{"formula": "ThOS", "sg": "P4/nmm", "case": "(100) surface", "xc": "r²SCAN+rVV10", "ionisation potential (IP) with the slab's exchange-correlation functional [eV]": 4.74, "EA (slab functional) [eV]": 3.28}